Computed values

[r2SCAN] Ca4TlPb3 (P4/mmm): formation energy from the elements = -0.61 eV atom⁻¹